Compound, Space group, System, Method, Energy relative to the unstrained cell [meV/atom], "Uniaxial stress, positive in tension [GPa]"
HgZnS2, P2, +2.4% uniaxial strain along [001], PET-OMAD-S (machine-learned potential), 2.339, 1.607